Calculated properties

Hf3Fe2Ir (P4/mmm) by DFT-r2SCAN => μ_0M 0.13 T, electron spin polarisation at ε_F 52 %
UCs4Se4 (I-42m) by DFT-HSE06 => calculated smallest direct gap 2.96 eV
RhAgIn2 (P4/mmm) by DFT-r2SCAN => mean atoms-in-molecules (AIM) charge on Rh -0.72 e, mean atoms-in-molecules (AIM) charge on Ag -0.31 e, mean atoms-in-molecules (AIM) charge on In 0.51 e
AlPdLaSi2 (I-4m2) by DFT-r2SCAN => lanthanum 5d density of states at the Fermi energy per eV per lanthanum atom 0.30, lanthanum 4f density of states at the Fermi energy per eV per lanthanum atom 0.13, palladium 4d density of states at the Fermi energy per eV per palladium atom 0.14, aluminum 3p density of states at the Fermi energy per eV per aluminum atom 0.076, silicon 3p density of states at the Fermi energy per eV per silicon atom 0.19
HgPbSrO2Cl2 (Cm) by r²SCAN shifted to the HSE06 gap => 589 nm index of refraction with vibration direction nearly normal to (001) 2.04, n_b(589 nm) 2.05, RI at 589 nm (vibration direction 3° from a) 2.10
C22H34O4 (P-1) by DFT-HSE06 => calculated smallest direct gap 6.02 eV, calculated energy gap including spin-orbit interaction 5.94 eV
Ag2MgBa3 (P4/mmm) by DFT-r2SCAN => barium 5d density of states at the Fermi energy per eV per barium atom 1.21, silver 4d density of states at the Fermi energy per eV per silver atom 0.035
Ho21Cs6S34Cl (C2/m) by r²SCAN+rVV10 => 44 component of the elastic stiffness tensor in Voigt notation 36.3 GPa, 55 component of the elastic stiffness tensor in Voigt notation 27.4 GPa, 66 component of the elastic stiffness tensor in Voigt notation 25.3 GPa, 15 component of the elastic stiffness tensor in Voigt notation 5.0 GPa, 25 component of the elastic stiffness tensor in Voigt notation -3.0 GPa, 35 component of the elastic stiffness tensor in Voigt notation -0.8 GPa
ordered Rb0.5Li0.5VO3 (C2/c) by DFT-r2SCAN => electric field gradient (EFG) V_zz at rubidium nuclei 5.09 ×10²¹ V/m², η of the EFG at Rb 0.38, magnitude of the Rb quadrupole coupling constant 16.4 MHz, highest Rb NQR frequency 8.40 MHz, electric field gradient (EFG) V_zz at lithium nuclei 0.114 ×10²¹ V/m², η of the EFG at Li 0.86
IrNiSb (P4/nmm) by DFT-r2SCAN => plasma frequency 3.22 eV, root mean square (RMS) electron velocity on the Fermi surface 7.01 ×10⁵ m/s, ρλ 34.1 ×10⁻¹⁶ Ω m², smallest principal plasma frequency 2.79 eV, ω_p,max 3.41 eV, resistivity scaling figure of merit ρλ for the best axis 31.0 ×10⁻¹⁶ Ω m²
K2Hg3Te2 (C2/m) by r²SCAN shifted to the HSE06 gap + SOC => RI at 589 nm (vibration direction 35° from a) 2.97, n_b(589 nm) 3.77, refractive index (589 nm, 43° from c) 4.58
PdZrSb (Pnma) by DFT-r2SCAN => zirconium 4d density of states at the Fermi energy per eV per zirconium atom 0.86, palladium 4d density of states at the Fermi energy per eV per palladium atom 0.16, antimony 5s density of states at the Fermi energy per eV per antimony atom 0.008, antimony 5p density of states at the Fermi energy per eV per antimony atom 0.098
GdRb2Cl5 (Pnma) by r²SCAN+rVV10 => site-resolved magnetic moment (Gd) 6.96 μB
Ba2CN2F2 (P-3m1) by r²SCAN shifted to the HSE06 gap => refractive index perpendicular to the c axis at 589 nm 1.59, n_c(589 nm) 1.88
Ag4Mg5 (P63/mcm) by DFT-r2SCAN => ε_1 at 633 nm -26, ε_2 at 633 nm 15
InCu2Tm2 (P4/mbm) by DFT-r2SCAN => ε_1 at 633 nm -2.7, ε_2 at 633 nm 15